a bilayer of HfSSe (Se-Hf-S from the bottom) on ZrS2 midway between AbC AcB and AbC BaC stacking, sites lettered from the bottom, anions in capitals, strained to a common lattice
functional: HSE06-D3(BJ) on r2SCAN+rVV10 geometries
remark: not checked against measurements
ΔV (top vacuum − bottom vacuum): 53.9 mV